1. orthorhombic ordered Si0.5Ge0.5 in No. 51, m/n superlattice, m = 2, n = 2: DFT (PBEsol) mean separation ⟨d⟩ between germanium and its 4 closest neighbors 2.418 Å